| formula | case | theory | shortest bond length between an F atom of the adsorbate and an Y atom of the surface [Å] | largest adsorption-induced change in C-F bond length [Å] |
|---|---|---|---|---|
| CF4 adsorbed on fluorinated bixbyite Y2O3(111), with 3.1 bridging F per nm² | coverage 0.52 per nm², intact | r²SCAN+rVV10 | 2.78 | -0.019 |